Computed values

Compound  Case  Method  Remark  Result
the aqueous cleavage of the Ti-O bond of TiF3-OTi(OH)3 (a cluster model of TiO2) by H3PO4  3 further explicit waters, etchant at 1 mol/L, a path on which the metal first binds the new group  ωB97M-V/SMD//B3LYP-D4  this method missed its lab check; includes the metal's uptake of water; the metal may hold too few waters; forms with a further bridge, which can be much lower, were left out  electronic energy of the post-reaction complex with respect to the separated reactants -108.3 kJ/mol
aqueous conversion of [Y(H3SiO4)(OH)(H2O)6]⁺ (square antiprismatic, singlet, ligand bound by 1 O, protonated at O ×3) to [Y(H3SiO4)(OH)(H2O)5]⁺ (capped trigonal prismatic, singlet, ligand bound by 1 O, protonated at O ×3)  balanced by liquid water; ligand, in any protonation state: silicate  PBE0-D3(BJ)/SMD//B3LYP-D4 with no outer waters  not checked against measurements  standard ΔG at 25 °C -4.0 kJ/mol
reaction Si3H8* → SiH3SiH2* + SiH3* on Si-terminated MnP-type RhSi(011) (axes b < a < c) precovered with 10.1 F per nm²  1.58 nm² cell  rev-vdW-DF2  this method missed its lab check on clean surfaces' barriers; the surface itself rearranges; the layer rearranges into a lower form than its reference; the layer has a lower arrangement that the search missed; counts from the reactant's rearranged layer; the top may be too high, as its layer is in a higher form than the reactant's; may include a further rebuilding of the surface; only an estimate, as no saddle converged  intrinsic activation energy of the surface step, from the adsorbed reactant 1.38 eV
amorphous Ga-Zn-O with Ga:Zn = 1:1  O atom (bonded to 2 Ga and 1 Zn at 1.84 to 2.00 Å), defect-free, quenched sample 5  r²SCAN with semicore states  such values missed their lab check; a learned potential made the glass  nuclear quadrupole coupling constant C_Q of ¹⁷O 4.33 MHz
aqueous [Mg(C3H3O4)(H2O)4]⁺  octahedral, singlet, ligand bound by 2 carboxyl O, protonated at carboxyl O; ligand, in any protonation state: malonate  ωB97M-V/SMD//B3LYP-D4 with no outer waters  -  intrinsic atomic orbital partial charge on magnesium 1.65 e; q<sub>IAO</sub>(mal) -0.87 e; IAO charge per coordinated H2O (avg.) 0.05 e; IAO partial charge of the most positively charged hydrogen atom 0.438 e
oxygen vacancy close to the interface between amorphous SiO<sub>2</sub> and (010) β-Ga<sub>2</sub>O<sub>3</sub>  3.7 Å into the β-Ga2O3 from interface 1, at a site bonded to 3 Ga  HSE06  one site in one model  net magnetic moment (spin only) in charge state +1 1 μ_B; shortest Ga-Ga distance across the vacancy in charge state +1 3.56 Å; largest atomic Hirshfeld spin population, on Ga, charge state +1 0.45 μ_B
elementary step CO<sub>2</sub>* → CO* + O* on Si-terminated WSi<sub>2</sub>(112) (tetragonal phase) at an initial O* coverage of 12.9 nm⁻²  1.24 nm² cell  rev-vdW-DF2  this method missed its lab check on clean surfaces' barriers; the surface itself rearranges; the layer rearranges into a higher form than its reference, and a lower one may exist; may include a further rebuilding of the surface  intrinsic activation energy of the surface step, from the adsorbed reactant 1.28 eV; transition-state energy relative to the separately adsorbed products 1.82 eV; E<sub>TS</sub> − E(gas-phase reactant) 0.50 eV; transition-state energy relative to that on the clean surface, both referenced to the gas phase 0.80 eV
substitutional yttrium on an niobium site in a-Ni<sub>60</sub>Nb<sub>40</sub>  mean over sites  PBEsol on r²SCAN geometries  not checked against measurements; a learned potential made the glass; only 2 sites gave a value  site-substitution energy against elemental bulk Y and Nb 0.27 eV
third transition state in the aqueous cleavage of the Si-N bond of Si(OSiH3)(NH2)2-NHSiH3 (a cluster model of silicon oxynitride) by H3PO4 with H3O⁺  3 further explicit waters, etchant at 1 mol/L, its parts already together, associative path; at this point: H transfer  B3LYP-D4/C-PCM  -  Si–N distance to the leaving group 1.770 Å; magnitude of the imaginary wavenumber 760 cm^-1
the reaction Co(PF3)2* → Co(PF3)* + PF3* on Co/Si-terminated CoSi2(110)  -  RPBE//rev-vdW-DF2  -  intrinsic activation energy of the surface step, from the adsorbed reactant 0.47 eV
(101)-oriented alpha-cristobalite SiO<sub>2</sub> with a silanol number of 4.9 OH/nm2 (all single silanols)  reaction Ga-O-H* + SiMe3(NMe2) → Ga-O-SiMe3* + HNMe2 (next cycle's ligand exchange; following O-H* + GaMe3 → O-GaMe2* + CH4 and then O-GaMe2* + H2O → O-GaMe(OH)* + CH4 and then O-GaMe(OH)* + H2O → O-Ga(OH)2* + CH4; the grafted Ga is bonded to one O and one OH of the surface), 1.63 nm² cell  transition-state theory on HSE06-D3(BJ)//r²SCAN+rVV10 with a ωB97M-V cluster correction  r2SCAN+rVV10 missed its lab check on barriers; a higher saddle may lie on the way; the barrier may be largely the molecule's release from another site; the starting surface has a lower form  log10 k for the surface reaction of the adsorbed reactant (k in s⁻¹, 100 °C) -6.5; log10 k for the surface reaction of the adsorbed reactant (k in s⁻¹, 200 °C) -2.6; log10 k for the surface reaction of the adsorbed reactant (k in s⁻¹, 300 °C) -0.2; log10 k for the surface reaction of the adsorbed reactant (k in s⁻¹, 400 °C) 1.6
Ge at the Σ11 (113)[1-10] symmetric tilt grain boundary of fcc Rh  substituting on the most open Rh site, one solute atom per 0.84 nm²  r²SCAN  this method missed its lab check  segregation energy relative to a substitutional site in bulk Rh (negative = favorable segregation) -0.03 eV